When HfZrO [P31m] is calculated with r2SCAN, the r2SCAN resistivity of a square wire of width 8 nm at 300 K is 38.9 micro-ohm cm.